Simulation summary

[PBEsol at r²SCAN's lattice] monoclinic ZrO2, S on the O site, defect charge +2, O site with CN = 3, C1 point symmetry: S-O bond distance at the defect site = 1.712 Å